Computed values

compound; case; method; mean surface-adsorbate C-Pt bond length [Å]; mean net Bader charge of the largest adsorbed fragment per molecule [e]; μ_cell(inhibited) − μ_cell(uninhibited), positive for the positive end outward [e Å]
bare Pt(111); full inhibitor layer of ethanol (bound by EtOH → C2H5O* + ½ H2), 1.67 nm² cell, 4.2 molecules per nm²; r2SCAN+rVV10; 2.08; 0.05; 1.24